Computed values

Compound	Space group	System	Functional	E_form [eV]
shandite-type Rh3Pb2Se2	-	V_Se⁰ center, 28-atom supercell, referenced to the pure elements	MACE-MPA-0 (machine-learned potential)	2.2
monoclinic ordered In0.8Ga0.2As	Cm	Ga_In⁰ center (site 3 of 4), 30-atom supercell, referenced to the pure elements	MACE-MPA-0+D3(BJ) (machine-learned potential)	-0.2